Calculated properties

| Compound | Symmetry | Method | Lowest zone-center optical phonon frequency from r2SCAN (imaginary modes shown as negative) [1/cm] | max. phonon frequency at q = 0 (r2SCAN, without NAC) [1/cm] | min. cell-doubling phonon freq. (r2SCAN, imaginary as negative) [1/cm] | Largest imaginary phonon frequency (r2SCAN, given as negative, 0 if none) [1/cm] | Phonon cutoff frequency from r2SCAN [1/cm] | Mode-averaged phonon frequency ω_avg from the r2SCAN meta-GGA [1/cm] |
|---|---|---|---|---|---|---|---|---|
| PtCr2O8 | C2/m | r2SCAN+rVV10, harmonic | 68 | 1079 | 27 | 0 | 1096 | 437 |